First-principles data

Within HSE06 on r2SCAN geometries, an O atom (of a hydroxyl; neighbours In at 2.10 Å (which has 6 O), In at 2.20 Å (5 O), In at 2.32 Å (6 O); H at 0.973 Å; 0.97 Å from the defect) at interstitial H (charge +1; as a hydroxyl; nearest metals Zn at 2.3 Å, In at 2.5 Å, In at 2.5 Å, In at 2.7 Å and In at 2.8 Å) in In-Zn-O in the amorphous phase (In:Zn at. ratio 1:3) (remark: such values missed their lab check; a learned potential made the glass) is found to have an oxygen-17 quadrupolar coupling C_Q of -5.89 MHz and an asymmetry η_Q of the quadrupole coupling tensor of 0.46. the aqueous conversion of [Y(C6H4O2)2(H2O)4]⁻ (square antiprismatic, singlet, ligand bound by 4 phenolic O) to [Y(C6H4O2)2(H2O)5]⁻ (dodecahedral, singlet, ligand bound by 3 phenolic O) (balanced by liquid water; ligand, in any protonation state: catecholate) was studied in ωB97M-V/SMD//B3LYP-D4 with no outer waters (remark: not checked against measurements), where its standard free energy change ΔG° at 25 °C equals 18.3 kJ mol⁻¹. Within PBEsol ΔSCF on r2SCAN+rVV10 geometries, an N atom (in C12H33N4Zr; bonded to 2 C and Zr, and to Ga of the surface) of reacted Zr(NEtMe)4 (turned into C12H33N4Zr (with H from the slab, on Ga and O)) on a-InGaZnO4 (6.9 OH/nm²) (adsorbate coverage of 0.43 per nm²) (remark: not checked against measurements; one small patch, and a learned potential made the glass; the surface is metastable, as it has a lower form; other products may be lower) is found to have a ΔE_B(N 1s) relative to N bound to 2 C and Zr in TEMAZr vapor of 0.28 eV. substitutional Sc on the Si site 0.5 Å below the Si/Ti-terminated C54-TiSi2(131) surface (scandium atom shifts off its nominal site on relaxing, crystal axes a < b < c) was studied in RPBE on rescaled rev-vdW-DF2 geometries (remark: the same calculation in rev-vdW-DF2 missed its lab check on pure metals; a host atom moved far off its site), where its ΔE_sub (Sc from Sc(s), Si to Si(s)) equals -0.28 eV and its segregation energy E_seg with respect to the same type of site at a depth of 4.6 Å (negative if this site is favoured) equals -1.37 eV.